{"compound": "SmNbO4 (samarium niobium oxide)", "space_group": "C2/c", "method": "r2SCAN meta-GGA", "single-axis rms displacement u_rms (Sm, 298 K) [Å]": 0.066, "single-axis rms displacement u_rms (Nb, 298 K) [Å]": 0.066, "single-axis rms displacement u_rms (O, 298 K) [Å]": 0.086}
{"compound": "CrPS4", "space_group": "P-1", "method": "r2SCAN+rVV10", "single-axis rms displacement u_rms (Cr, 298 K) [Å]": 0.114, "single-axis rms displacement u_rms (P, 298 K) [Å]": 0.115, "single-axis rms displacement u_rms (S, 298 K) [Å]": 0.129}
{"compound": "CsRbWS4 (cesium rubidium tungsten sulfide)", "space_group": "P21/m", "method": "r2SCAN+rVV10", "single-axis rms displacement u_rms (Cs, 298 K) [Å]": 0.171, "single-axis rms displacement u_rms (Rb, 298 K) [Å]": 0.166, "single-axis rms displacement u_rms (W, 298 K) [Å]": 0.134, "single-axis rms displacement u_rms (S, 298 K) [Å]": 0.169}
{"compound": "Sr3Cu2Fe2O5S2", "space_group": "I4/mmm", "method": "r2SCAN meta-GGA", "single-axis rms displacement u_rms (Sr, 298 K) [Å]": 0.091, "single-axis rms displacement u_rms (Cu, 298 K) [Å]": 0.133, "single-axis rms displacement u_rms (Fe, 298 K) [Å]": 0.070, "single-axis rms displacement u_rms (O, 298 K) [Å]": 0.096, "single-axis rms displacement u_rms (S, 298 K) [Å]": 0.089}
{"compound": "intermetallic YbPdGa2", "space_group": "Cmcm", "method": "r2SCAN meta-GGA", "single-axis rms displacement u_rms (Yb, 298 K) [Å]": 0.096, "single-axis rms displacement u_rms (Pd, 298 K) [Å]": 0.094, "single-axis rms displacement u_rms (Ga, 298 K) [Å]": 0.098}
{"compound": "CsAuSe3", "space_group": "C2/c", "method": "r2SCAN+rVV10", "single-axis rms displacement u_rms (Cs, 298 K) [Å]": 0.198, "single-axis rms displacement u_rms (Au, 298 K) [Å]": 0.157, "single-axis rms displacement u_rms (Se, 298 K) [Å]": 0.166}
{"compound": "SrSnSe3 (strontium tin selenide)", "space_group": "Pnma", "method": "r2SCAN+rVV10", "single-axis rms displacement u_rms (Sr, 298 K) [Å]": 0.110, "single-axis rms displacement u_rms (Sn, 298 K) [Å]": 0.096, "single-axis rms displacement u_rms (Se, 298 K) [Å]": 0.098}
{"compound": "InGaN2", "space_group": "Pmc21", "method": "r2SCAN meta-GGA", "single-axis rms displacement u_rms (In, 298 K) [Å]": 0.067, "single-axis rms displacement u_rms (Ga, 298 K) [Å]": 0.063, "single-axis rms displacement u_rms (N, 298 K) [Å]": 0.069}
{"compound": "LiMgAlH6 (lithium magnesium aluminum hydride)", "space_group": "P321", "method": "r2SCAN meta-GGA", "single-axis rms displacement u_rms (Li, 298 K) [Å]": 0.128, "single-axis rms displacement u_rms (Mg, 298 K) [Å]": 0.099, "single-axis rms displacement u_rms (Al, 298 K) [Å]": 0.090, "single-axis rms displacement u_rms (H, 298 K) [Å]": 0.152}
{"compound": "Zn3InAlO6", "space_group": "R3m", "method": "r2SCAN meta-GGA", "single-axis rms displacement u_rms (Zn, 298 K) [Å]": 0.080, "single-axis rms displacement u_rms (In, 298 K) [Å]": 0.068, "single-axis rms displacement u_rms (Al, 298 K) [Å]": 0.065, "single-axis rms displacement u_rms (O, 298 K) [Å]": 0.075}
{"compound": "CrSbTe", "space_group": "P213", "method": "r2SCAN meta-GGA", "single-axis rms displacement u_rms (Cr, 298 K) [Å]": 0.080, "single-axis rms displacement u_rms (Sb, 298 K) [Å]": 0.083, "single-axis rms displacement u_rms (Te, 298 K) [Å]": 0.081}
{"compound": "Al5O3N3", "space_group": "Pmm2", "method": "r2SCAN meta-GGA", "single-axis rms displacement u_rms (Al, 298 K) [Å]": 0.062, "single-axis rms displacement u_rms (O, 298 K) [Å]": 0.075, "single-axis rms displacement u_rms (N, 298 K) [Å]": 0.062}
{"compound": "jarosite-type KFe3(SeO4)2(OH)6", "method": "r2SCAN+U", "single-axis rms displacement u_rms (K, 298 K) [Å]": 0.120, "single-axis rms displacement u_rms (Fe, 298 K) [Å]": 0.081, "single-axis rms displacement u_rms (H, 298 K) [Å]": 0.156, "single-axis rms displacement u_rms (Se, 298 K) [Å]": 0.081, "single-axis rms displacement u_rms (O, 298 K) [Å]": 0.105}
{"compound": "BaW2O6", "space_group": "C2/m", "method": "r2SCAN+U", "single-axis rms displacement u_rms (Ba, 298 K) [Å]": 0.107, "single-axis rms displacement u_rms (W, 298 K) [Å]": 0.083, "single-axis rms displacement u_rms (O, 298 K) [Å]": 0.106}
{"compound": "YS2", "space_group": "C2/m", "method": "r2SCAN meta-GGA", "single-axis rms displacement u_rms (Y, 298 K) [Å]": 0.085, "single-axis rms displacement u_rms (S, 298 K) [Å]": 0.090}
{"compound": "defect-spinel Al2S3", "method": "r2SCAN meta-GGA", "single-axis rms displacement u_rms (Al, 298 K) [Å]": 0.087, "single-axis rms displacement u_rms (S, 298 K) [Å]": 0.080}
{"compound": "ZnMnGeO4", "space_group": "Pnma", "method": "r2SCAN+U", "single-axis rms displacement u_rms (Zn, 298 K) [Å]": 0.091, "single-axis rms displacement u_rms (Mn, 298 K) [Å]": 0.082, "single-axis rms displacement u_rms (Ge, 298 K) [Å]": 0.071, "single-axis rms displacement u_rms (O, 298 K) [Å]": 0.087}
{"compound": "Ba2RhNbO6 (barium rhodium niobium oxide)", "space_group": "Fm-3m", "method": "r2SCAN meta-GGA", "single-axis rms displacement u_rms (Ba, 298 K) [Å]": 0.072, "single-axis rms displacement u_rms (Rh, 298 K) [Å]": 0.048, "single-axis rms displacement u_rms (Nb, 298 K) [Å]": 0.053, "single-axis rms displacement u_rms (O, 298 K) [Å]": 0.076}
{"compound": "double perovskite Sr2AlTaO6", "method": "r2SCAN meta-GGA", "single-axis rms displacement u_rms (Sr, 298 K) [Å]": 0.077, "single-axis rms displacement u_rms (Al, 298 K) [Å]": 0.056, "single-axis rms displacement u_rms (Ta, 298 K) [Å]": 0.049, "single-axis rms displacement u_rms (O, 298 K) [Å]": 0.082}
{"compound": "Sr3GaN3 (strontium gallium nitride)", "space_group": "P63/m", "method": "r2SCAN meta-GGA", "single-axis rms displacement u_rms (Sr, 298 K) [Å]": 0.085, "single-axis rms displacement u_rms (Ga, 298 K) [Å]": 0.077, "single-axis rms displacement u_rms (N, 298 K) [Å]": 0.090}
{"compound": "B13N2", "space_group": "C2/m", "method": "r2SCAN meta-GGA", "single-axis rms displacement u_rms (B, 298 K) [Å]": 0.060, "single-axis rms displacement u_rms (N, 298 K) [Å]": 0.053}
{"compound": "Zn3Al2SeS5", "space_group": "R3", "method": "r2SCAN meta-GGA", "single-axis rms displacement u_rms (Zn, 298 K) [Å]": 0.109, "single-axis rms displacement u_rms (Al, 298 K) [Å]": 0.096, "single-axis rms displacement u_rms (Se, 298 K) [Å]": 0.101, "single-axis rms displacement u_rms (S, 298 K) [Å]": 0.097}
{"compound": "Ca3PCl3 perovskite", "method": "r2SCAN+rVV10", "single-axis rms displacement u_rms (Ca, 298 K) [Å]": 0.098, "single-axis rms displacement u_rms (P, 298 K) [Å]": 0.083, "single-axis rms displacement u_rms (Cl, 298 K) [Å]": 0.147}
{"compound": "Ba2NiUO6", "space_group": "Fm-3m", "method": "r2SCAN+U", "single-axis rms displacement u_rms (Ba, 298 K) [Å]": 0.085, "single-axis rms displacement u_rms (Ni, 298 K) [Å]": 0.067, "single-axis rms displacement u_rms (U, 298 K) [Å]": 0.057, "single-axis rms displacement u_rms (O, 298 K) [Å]": 0.100}